Simulation summary

Within PBEsol, Ag2SnCdCl6 in R3 (remark: doubtful) is found to have a mean electron mass of 0.70 electron masses.

Within HSEsol, Mg2AgCa3 in No. 123 is found to have a volume of 28.9 Å³ per atom.

Within r²SCAN+SOC, Zn2Hg4S3Se3 in No. 156 is found to have an energy of formation of -0.44 eV per atom.

Within LDA, Ag2RbH3 in No. 71 (with the lattice vectors of RbNa2H3) is found to have a density of states within about 0.2 eV of the Fermi level of 0.154 states/eV per atom.